Simulation summary

According to DFT-r2SCAN, monoclinic CsTi$_2$Cl$_7$ (P2/c, No. 13) has a largest atomic moment of 0.77 μB, a magnetisation of 0.00 T and a lead of parallel spins over the best other order of -2 meV per magnetic atom.
At the DFT-HSE06 level, orthorhombic MgNiPtO$_4$ (Imma, No. 74) shows a largest atomic moment of 1.70 μB, a magnetisation of 0.00 T and a lead of parallel spins over the best other order of -85 meV per magnetic atom.
At the r2SCAN+rVV10 level, hexagonal MgMn$_2$Te$_3$ (P6$_3$/mcm, No. 193) shows a largest atomic moment of 4.40 μB, a magnetisation of 0.00 T and a lead of parallel spins over the best other order of -115 meV per magnetic atom.
According to DFT-PBE, rhombohedral Eu$_2$AuAs (R-3m, No. 166) has a largest atomic moment of 6.70 μB, a magnetisation of 1.36 T, a size of the spin polarisation at Fermi level of 91 % and a lead of parallel spins over the best other order of 16 meV per magnetic atom.